First-principles data

With HSE06 hybrid DFT, we obtain for a Pt(101̄0) slab in P6₃/mmc (film 9.5 angstroms in thickness) an electronic DOS in a window of about ±0.4 eV centered on the Fermi energy of 0.886 states/eV per atom.
Calculations on Fe substituting for Ni in Ni₂YbB₂C in I4/mmm (dopant: Fe, 25%) with HLE17 yield an electronic DOS in a window of about ±0.4 eV centered on the Fermi energy of 0.465 states/eV per atom.